Simulation summary

DFT (r2SCAN) gives the (100) facet of tetragonal La2Fe2O3S2 in I4/mmm (7.9 Å film) a mean density of states in a window of roughly ±0.2 eV centred on E_F of 0.145 states/eV per atom, a spin polarisation of the electronic states near the Fermi level of -100 % and a maximum site-projected spin moment of 3.582 μ_B.
DFT (r2SCAN) gives the (10-10) facet of hexagonal ScPtSn in P6_3mc (7.8 Å film) a mean density of states in a window of roughly ±0.2 eV centred on E_F of 0.701 states/eV per atom.